First-principles data

compound	symmetry	case	theory	intraband plasma frequency [eV]
KTa2O5	I4_1/amd, #141	-	r²SCAN, from the optical spectrum	3.22
Sr4NiPd	Pmc2_1, #26	wavelength: 633, thickness: 10	PBEsol, from the optical spectrum	1.95
Sr2CaAl3	R-3m, #166	-	r²SCAN, from the optical spectrum	4.45
AgSn6As2P	R-3m	-	r²SCAN, from the optical spectrum	6.18
LuCoNi3P2	Pmn2_1, #31	wavelength: 633, thickness: 10	r²SCAN, from the optical spectrum	1.75
LiSrBiTe	I4/mmm, #139	wavelength: 633, thickness: 10	PBE, from the optical spectrum	3.96
Ta2Cd6SnC	R-3m, #166	wavelength: 532, thickness: 10	PBEsol, from the optical spectrum	5.55
TiRuGe	Ima2	-	r²SCAN, from the optical spectrum	1.71
ZrRuSb	F-43m, #216	-	r²SCAN+rVV10, from the optical spectrum	4.09
Sc2Rh4IrP2	P4/mmm, #123	wavelength: 450, thickness: 10	PBEsol, from the optical spectrum	3.80
HfOs2 Laves phase	-	-	r²SCAN, from the optical spectrum	2.99
AgAl4	P63/mmc	wavelength: 633, thickness: 10	r²SCAN+rVV10, from the optical spectrum	7.88
Ag2VO4	I-42m, #121	-	r²SCAN+rVV10, from the optical spectrum	2.18
CaAu2	Imma, #74	-	r²SCAN+rVV10, from the optical spectrum	5.37
Na2InPb	Pmmm, #47	-	r²SCAN+rVV10, from the optical spectrum	7.41
LaAgBi2	P4/nmm, #129	wavelength: 633, thickness: 10	r²SCAN, from the optical spectrum	4.43
SrTl5	P-62m, #189	-	r²SCAN, from the optical spectrum	4.95
SrInGa	Pnma, #62	-	r²SCAN, from the optical spectrum	2.55
CaHgTl	P-6m2	wavelength: 633, thickness: 10	PBEsol, from the optical spectrum	5.60
Sr2InN	Cmcm, #63	wavelength: 1064, thickness: 10	PBEsol, from the optical spectrum	2.58
Th2Pb	I4/mcm, #140	wavelength: 633, thickness: 10	r²SCAN, from the optical spectrum	3.60
LuIr2Be2	I4/mmm	wavelength: 633, thickness: 10	PBEsol, from the optical spectrum	4.42
4Hb-TaSe2	P6_3/mmc, #194	wavelength: 633, thickness: 200	PBEsol, from the optical spectrum	3.49
CaAuCd	Pnma, #62	-	r²SCAN, from the optical spectrum	4.50